Calculated properties

fluorinated monoclinic ZrO2(-111), with 18.0 F per nm², reaction Zr* + 4 F* + 3 CH3OH(g) → Zr vacancy + ZrF(OCH3)3(g) + 3 HF(g) at a top Zr atom (originally bonded to 6 F; already out on the surface, 6.4 Å from its lattice site), in a rebuilt form of the surface, 1.33 nm² cell
functional: RPBE//r²SCAN+rVV10
remark: r2SCAN+rVV10 missed its lab check on which materials etch; the surface has many rebuilt forms, and lower ones may exist; the surface is metastable, as it has a lower form
total reaction energy per atom removed: 2.39 eV